orthorhombic chromium(III) tantalate (CrTaO4) in Cmmm / MACE-MPA-0 (machine-learned potential) (remark: without LO-TO splitting) / maximum zone-center phonon frequency (no LO-TO splitting): 793 1/cm
rhombohedral Au3TaSe3S in R3m / SevenNet-l3i5 (machine-learned potential) (remark: without LO-TO splitting) / maximum zone-center phonon frequency (no LO-TO splitting): 350 1/cm